Computed values

formula & symmetry & system & theory & remark & result \\
\hline
monoclinic HfO2 & P21/c & Si on Hf's site next to interstitial F, charge -1 & r²SCAN & such values missed their lab check & initial-state ΔE$_B$(O 1s) w.r.t. perfect crystal (one atom at r = 3.7 Å from defect center, higher-valued of 2 site types at this r) 0.00 eV; defect-induced change in the 1s binding energy of one oxygen atom 4.4 Å from the center of the defect (initial-state model, relative to the perfect crystal) -0.54 eV \\
quartz (SiO$_2$) & P3$_2$21, #154 & vacancy–Hf defect pair (VO–HfSi), q = 0 & r²SCAN & such values missed their lab check & initial-state O 1s core-level binding-energy shift relative to the perfect crystal (single atom 2.2 Å from the defect center, lower value of the 2 inequivalent sites at that distance) -0.18 eV; initial-state ΔE$_B$(O 1s) w.r.t. perfect crystal (one atom at r = 2.2 Å from defect center, higher-valued of 2 site types at this r) -0.11 eV; defect-induced change in the 1s binding energy of one oxygen atom 2.3 Å from the center of the defect (initial-state model, relative to the perfect crystal) -0.21 eV; defect-induced change in the 1s binding energy of one oxygen atom 3.0 Å from the center of the defect (initial-state model, relative to the perfect crystal) -0.33 eV; defect-induced change in the 1s binding energy of one oxygen atom 3.2 Å from the center of the defect (initial-state model, relative to the perfect crystal) -0.32 eV; initial-state O 1s core-level binding-energy shift relative to the perfect crystal (single atom 3.3 Å from the defect center, lower value of the 2 inequivalent sites at that distance) -0.27 eV \\
corundum (Al$_2$O$_3$) & - & Ir interstitial defect (Ir$_{i}$), q = -1 & r²SCAN & such values missed their lab check & oxygen 1s initial-state chemical shift in binding energy, referenced to the perfect lattice and averaged over the 2 atoms in the lower-valued of 2 distinct sets lying 3.0 Å from the centre of the defect -0.90 eV; initial-state ΔE$_B$(O 1s) w.r.t. perfect crystal (one atom at r = 3.0 Å from defect center, higher-valued of 2 site types at this r) 0.16 eV; defect-induced change in the 1s binding energy of one oxygen atom 3.2 Å from the center of the defect (initial-state model, relative to the perfect crystal) -0.41 eV \\
monoclinic ZrO2 & P21/c & interstitial N, charge +3 & r²SCAN & such values missed their lab check & defect-induced change in the 1s binding energy of one oxygen atom 4.4 Å from the center of the defect (initial-state model, relative to the perfect crystal) 0.86 eV \\